{"compound": "SeTe5Zn6", "space_group": "Pm", "method": "HSEsol", "calculated maximum bandgap in the neighbourhood of the Fermi energy [eV]": 1.799, "calculated HOMO-LUMO gap [eV]": 1.799}
{"compound": "ordered Si0.5Ge0.5SbSe3", "space_group": "R3", "method": "r2SCAN meta-GGA", "calculated energy band gap [eV]": 0.59}